Calculated properties

Q: What does r2SCAN give for Sn at the Σ7 (321)[-111] symmetric tilt grain boundary in fcc Rh (substituting on the most compressed Rh site, one solute atom per 0.81 nm²) (remark: this method missed its lab check)?
A: The segregation energy from a substitutional site in bulk Rh (negative if bound) is 0.14 eV.